DFT results

Q: What does DFT-r2SCAN give for a Ga atom (bonded to 4 O; 3.43 Å from the defect) at an O vacancy (charge 0; the missing O was bonded to 3 Ga; nearest metals Ga at 1.5 Å, Ga at 1.6 Å, Ga at 2.3 Å, In at 3.1 Å and Ga at 3.4 Å) in In-Ga-O in the amorphous phase (In:Ga at. ratio 1:5) (remark: such values missed their lab check; a learned potential made the glass)?
A: The C_Q (e²qQ/h) of ⁷¹Ga is 10.5 MHz and the quadrupolar asymmetry is 0.75.

Task: estimate the rev-vdW-DF2 result for the reaction CHNH2* → CNH2* + H* on Ni(111).
Answer: breaking C-H bond distance at the TS 1.54 Å, magnitude of the TS imaginary frequency with the slab atoms held fixed 681 cm⁻¹, net Bader charge of the adsorbate at the transition state -0.19 e and ZPE correction to the forward barrier -0.16 eV

Task: estimate the r2SCAN+rVV10//rev-vdW-DF2 result for HI(ads) + O(ads) → OH(ads) + I(ads) on Al/Ni-terminated NiAl(110) (remark: the same calculation in rev-vdW-DF2 missed its lab check; no saddle, as the path falls straight to the products; the top lies below the separated reactants or products).
Answer: energy barrier of the proposed pathway from the isolated adsorbed reactants -0.07 eV

Task: estimate the DFT-PBEsol result for diffusion of the pair of substitutional S and a vacancy on Al sites along the Σ3 (111)[1-10] symmetric tilt grain boundary in CsCl-type IrAl (remark: not checked against measurements).
Answer: migration energy along [1-10] 1.16 eV, migration energy along [11-2] 1.16 eV, lowest-direction migration energy relative to bulk -0.98 eV and migration barrier in the easiest direction minus the bulk's, plus the segregation energy -0.78 eV

Task: estimate the r2SCAN+rVV10 result for a surface Si atom (bonded to 2 O and C, and to O of the adsorbate; 1.8 Å below the adsorbate-free surface's top heavy atom) beside reacted hexafluoroacetylacetone (enol) (turned into C6H5F6O2 (with CH3 from the slab, on Si)) on a-SiO2 (4.1 Si-CH3/nm²) (0.69 nm⁻² coverage) (remark: one small patch, and a learned potential made the glass; other products may be lower).
Answer: bond distance R(Si–O) 1.63 Å, bond distance R(Si–C) 1.83 Å and surface–adsorbate Si–O bond length 1.65 Å

Q: What does rev-vdW-DF2 give for SiH3(ads) on Cu(111) (in-plane cell area 0.9 nm²) (remark: at best metastable in rev-vdW-DF2)?
A: The average formation energy per adsorbate at a coverage of 8.9 nm⁻², relative to gas-phase SiH4 and H2 is 0.01 eV.

Q: What does optB88-vdW//rev-vdW-DF2 give for the reaction H2* → 2 H* on Al/Sc-terminated Al3Sc(111) precovered with 10.3 H per nm² (1.16 nm² cell) (remark: not checked against measurements)?
A: The surface reaction energy ΔE, each adsorbate in its own cell is -0.15 eV.

Q: What does r2SCAN+rVV10//rev-vdW-DF2 give for CH3I adsorbed at the Si-terminated (011) face of MnP-structured RhSi, with axes b < a < c (remark: the same calculation in rev-vdW-DF2 missed its lab check)?
A: The energy of adsorption (negative = exothermic) is -0.74 eV and the ΔE_f (vs. CH4(g), HI(g), H2(g)) is -0.01 eV.

Q: What does r2SCAN+rVV10 give for the reaction Si-H* + Ru(C6H6)(chd) → Si-Ru(C6H6)(chd·H)* (Ru(C6H6)(chd) = (benzene)(1,3-cyclohexadiene)ruthenium) on Si(100) (2×1) reconstructed surface with every dimer atom capped by one H (A = 1.18 nm² per cell) (remark: this method missed its lab check on barriers; a lower path may exist)?
A: The reaction barrier from the adsorbed state is 1.40 eV and the energy of the transition state with respect to the separated reactants is 0.82 eV.

Q: What does rev-vdW-DF2//r2SCAN+rVV10 give for tetrakis(dimethylamido)zirconium adsorbed on clean Ru(0001) surface (A = 1.01 nm² per cell) (remark: this method missed its lab check on desorption; crowded by its periodic images)?
A: The molecular E_ads, negative for exothermic adsorption is -3.35 eV.

Task: estimate the DFT-r2SCAN result for a Si dangling bond backed by two O and one Si near the SiO2/Si(110) interface (1.4 Å into the amorphous SiO2 from interface 1, total charge 0, reaction: Si-H → H in one of that atom's back bonds) (remark: one path at one site in one model; the bonds that change differ from those named; a lower spin state wasn't relaxed; only H's modes are counted; the same calculation in HSE06 missed its lab check).
Answer: ZPE correction to the forward barrier (H) -0.058 eV, zero-point energy correction to the forward activation energy, with deuterium -0.041 eV, ZPE correction to the reverse activation energy (H) -0.036 eV, ΔZPE of the reverse barrier with deuterium -0.025 eV, zero-point energy correction to the reaction energy, with hydrogen -0.022 eV and ΔZPE of reaction for D -0.015 eV

Q: What does r2SCAN with HSE06 band edges give for Ru at an interstitial site in α-CaF2 (remark: a lower state may be missing; an unsure finite-size correction)?
A: The E_ZPL (electron capture, initial charge +2) is 5.41 eV, the relaxation energy for electron capture in charge state +2 is 2.12 eV, the mean phonon energy E_ph for capture of an electron by the +2 charge state is 53 meV, the lower bound on the HR factor for electron capture at charge +2 is 40.0, the classical electron capture barrier ΔE_b (initial charge +2) is 1.27 eV and the emission FWHM at room temperature for electron capture in charge state +2 is 0.90 eV.

Q: What does DFT-r2SCAN give for wurtzite GaN with Ca on 8.33% of the cation sites and Zr on 8.33% of the cation sites ((0001) film at 0% biaxial strain, one quasi-random Ga40Ca4Zr4N48 cell) (remark: not checked against measurements)?
A: The lattice parameter a is 3.273 Å and the c-axis lattice parameter is 5.239 Å.

Task: estimate the B2GP-PLYP-D3(BJ)//ωB97X-D3(BJ) result for the gas-phase dissociative ionization e⁻ + Si(NMe2)3(OH) → Si(NMe2)3⁺ + OH + 2 e⁻ (remark: not checked against measurements).
Answer: thermochemical threshold at 0 K 10.48 eV

Q: What does r2SCAN+rVV10 give for one iridium atom on an unsupported, defect-free monolayer of 1T-HfS2 (at the transition state for crossing the sheet)?
A: The atom–sheet distance, measured from the sheet's mid-plane is 0.10 Å, the Ir Bader charge is -0.23 e, the Hirshfeld spin moment of Ir is 0.19 μB, the total spin magnetic moment is 1 μB, the d_min(Ir–S) is 2.38 Å and the d_min(Ir–Hf) is 2.51 Å.

Q: What does ωB97M-V//ωB97X-D3(BJ) give for gaseous Mo(cod) (name: (1,5-cyclooctadiene)molybdenum)?
A: The Mo(4d) character of the hole left by vertical ionisation is 92 % and the root-mean-square (RMS) radius of the orbital from which the electron is removed in vertical ionization is 1.3 Å.

Task: estimate the rev-vdW-DF2 result for Cu(P(CH3)3)Cp adsorbed on Al-terminated θ-CuAl2(001).
Answer: change in zero-point vibrational energy (ZPVE) upon adsorption -0.01 eV, Bader charge on the adsorbate (net) -1.20 e, work function change upon adsorption at one adsorbate per 1.83 nm² -0.69 eV and top harmonic vibrational frequency of the adsorbed species 3126 cm⁻¹

Q: What does r2SCAN+rVV10 give for the reaction O-H* + Hf(NMe2)4 → O-Hf(NMe2)3* + HNMe2 (Hf(NMe2)4 = tetrakis(dimethylamido)hafnium) at a full inhibitor layer of trimethoxy(propyl)silane (bound by Si(nPr)(OMe)3 + H* → SiC5H13O2* + CH4O; 1.6 per nm²), less one molecule per cell, on a-Ta2O5 (4.7 OH/nm²) (A = 1.27 nm² per cell) (remark: not checked against measurements; one patch of a glass that a learned potential made; the slab has a lower form)?
A: The reaction energy from the separated reactants to the adsorbed products is -2.79 eV and the ΔE_rxn (separated reactants → separated products) is -1.80 eV.

Q: What does DFT-r2SCAN give for Ag on Ti's site in amorphous Ti47N33O20 (mean over sites) (remark: not checked against measurements; a learned potential made the glass; some hops don't start from their lowest state; only 2 sites gave a value; sites were chosen for an easy hop of the host's atom)?
A: The migration barrier into a neighboring Ti vacancy is 0.32 eV.

Q: What does r2SCAN+rVV10 give for the reaction O-H* + CoCp(CO)2 → O-Co(CO)2* + CpH (CoCp(CO)2 = dicarbonyl(cyclopentadienyl)cobalt) on a-Al2O3 (7.2 OH/nm²) (A = 1.11 nm² per cell) (remark: this method missed its lab check on barriers; one patch of a glass that a learned potential made; the slab has a lower form)?
A: The energy of the transition state with respect to the separated reactants is 0.62 eV.

Q: What does r2SCAN on r2SCAN+rVV10 geometries give for a surface Ir atom (bonded to 9 Ir, and to N of the adsorbate; 0.2 Å above the adsorbate-free surface's top heavy atom) beside intact adsorbed SiMe3(NMe2) on clean Ir(111) surface (0.98 nm⁻² coverage)?
A: The ground-state Bader charge of Ir is 0.08 e and the QTAIM charge of Ir in the presence of the core hole, including the hole's charge is -0.07 e.

Q: What does PBE0-D3(BJ) give for gaseous GaMe2(OAc)?
A: The permanent electric dipole moment is 0.63 D, the E_HOMO is -7.80 eV, the theoretical H-L gap is 7.51 eV, the vibrational zero-point energy is 324.2 kJ/mol, the standard molar entropy S°_m(298 K) is 425 J/(mol K) and the harmonic frequency of the mode with the highest IR intensity is 1534 cm⁻¹.

Q: What does r2SCAN + Kubo-Greenwood on PBEsol geometries give for anti-site disordering in zirconium silicide (ZrSi2) [No. 63] (LRO parameter 0.89, ordered = 1, random = 0, no phonons, orientation-averaged) (remark: not checked against measurements)?
A: The residual electrical resistivity is 152 μΩ cm.

Task: estimate the HSE06 on r2SCAN+rVV10 geometries result for a free-standing (111) slab of cubic (Fm-3m) HfO2 with 2 cation layers (without adsorbed species) (remark: this method missed its lab check; the k-mesh can miss a band edge).
Answer: average bulk-referenced IP of the two surfaces 7.67 eV

Task: estimate the HSE06 on r2SCAN geometries result for an O atom (bonded to 1 In, 1 Ga and 1 Zn; 2.93 Å from the defect) at an O vacancy holding one H (charge -1; as H on metal; the missing O was bonded to 3 In; nearest metals In at 1.5 Å, In at 2.2 Å, Ga at 2.5 Å, In at 2.7 Å and In at 3.5 Å) in amorphous In-Ga-Zn-O (In:Ga:Zn = 3:1:2) (remark: such values missed their lab check; a learned potential made the glass; it may ionize in a larger cell; metals trap two of the electrons, and in HSE06 such forms are almost never as stable as charge +1; includes a lasting rearrangement of the glass; the sign means little, as η is near 1).
Answer: C_Q(¹⁷O) -3.77 MHz

Q: What does PW6B95-D3(BJ)//ωB97X-D3(BJ) give for the reactant complex of the gas-phase protolysis ScCl3 + HI → ScCl2I + HCl (singlet) (remark: not checked against measurements)?
A: The ΔH_298 with respect to the isolated reactants is -55.1 kJ/mol.

Q: What does r2SCAN+rVV10 give for a C atom (bonded to 3 H, and to Si of the surface) of intact adsorbed CH3 on bare CoSi2(111), ending in a Si-Co-Si trilayer (coverage 0.91 per nm²)?
A: The bond distance R(C–H) is 1.09 Å, the length of the C-Si bond to the substrate is 1.89 Å and the vertical offset Δz from the highest non-H atom of the pre-adsorption surface is 1.9 Å.

Q: What does PBE0-D3(BJ)/SMD//B3LYP-D4 give for the Si–F bond-breaking reaction in the aqueous acid hydrolysis of Si(OH)3-F by H3O⁺ (3 additional explicit H₂O, etchant at 1 mol L⁻¹, associative reaction path) (remark: this method missed its lab check; probably too high, as the hydronium must stay beside the bond)?
A: The G_rel of the reactant complex (RC) at 25 °C, with the infinitely separated reactants set to zero is 22.8 kJ/mol, the Gibbs free energy of the first transition state (Si-O bond formation) relative to the separated reactants at 25 °C is 63.4 kJ/mol, the Gibbs free energy change for forming the intermediate adduct from the separated reactants at 25 °C is 60.9 kJ/mol, the free energy at 25 °C of the transition state TS2 for Si–F cleavage with 2-fold H transfer relative to the reactants at infinite separation is 96.8 kJ/mol and the G_rel of the product complex (25 °C, reference: infinitely separated reactants) is 53.2 kJ/mol.

Task: estimate the DFT-HSE06 result for an O vacancy (charge +1; the missing O was bonded to 4 In; nearest metals In at 2.1 Å, In at 2.2 Å, In at 2.4 Å, In at 2.5 Å and Ga at 3.4 Å) in In-Ga-O in the amorphous phase (In:Ga at. ratio 2:1) (remark: not checked against measurements; a learned potential made the glass; it may ionize in a larger cell).
Answer: energy relative to the average of the two neighboring charge states (positive if this form is never stable) 0.67 eV

Task: estimate the transition-state theory on HSE06-D3(BJ)//r2SCAN+rVV10 result for the reaction O-H* + Mo(cht)(CO)3 → O-Mo(CO)3(cht·H)* (Mo(cht)(CO)3 = tricarbonyl(cycloheptatriene)molybdenum) on amorphous MoO3 with 4.1 OH per nm² (a model of molybdenum's native oxide) (1.46 nm² cell, gas at 10 Pa) (remark: r2SCAN+rVV10 missed its lab check on sticking probabilities; an electron probably moves on adsorption; its electronic state is in doubt; one patch of a glass that a learned potential made; with estimated vibrations).
Answer: log10(k/s⁻¹) from the adsorbed state at 250 °C -8.3

Q: What does scalar-relativistic r2SCAN give for an isolated neutral Cu–Se atom pair (lowest-energy electronic state found)?
A: The highest occupied one-electron energy level at an internuclear separation of 1.2 Å is -6.03 eV, the highest occupied one-electron energy level at an internuclear separation of 1.3 Å is -5.79 eV, the highest occupied one-electron energy level at an internuclear separation of 1.4 Å is -5.62 eV, the highest occupied one-electron energy level at an internuclear separation of 1.5 Å is -5.50 eV, the highest occupied one-electron energy level at an internuclear separation of 1.6 Å is -5.42 eV and the highest occupied one-electron energy level at an internuclear separation of 1.8 Å is -5.30 eV.

Q: What does DFT-r2SCAN give for an O atom (bonded to 3 In; 2.73 Å from the defect) at interstitial H (charge +1; as a hydroxyl; nearest metals Ga at 2.3 Å, In at 2.7 Å, In at 2.8 Å, Ga at 2.8 Å and In at 3.0 Å) in a-InGaZnO4 (remark: not checked against measurements; a learned potential made the glass; without the cell's charged background, about 0.2 eV higher per unit of positive charge; with the core hole its sign may differ)?
A: The initial-state ΔBE(O 1s) vs. the O mean in the defect-free film is 0.03 eV and the change in the atom's initial-state O 1s binding energy on introducing the defect is 0.24 eV.